First-principles data

According to DFT-r2SCAN, BaMg2Cd4 (I4/mmm, tetragonal) has a width of the hyperbolic range of photon energy of 0.00 eV, a chroma C* of 3, a lightness L* of 88, a redness a* of -1, a yellowness b* of 2 and a least plasma energy over polarisations of 4.39 eV.
According to DFT-r2SCAN, Pt8Te (I4/mmm, tetragonal) has a width of the hyperbolic range of photon energy of 0.00 eV, a chroma C* of 3, a lightness L* of 87, a redness a* of 1, a yellowness b* of 3 and a ratio of the second-greatest to the greatest of the three principal plasma energies of 0.88.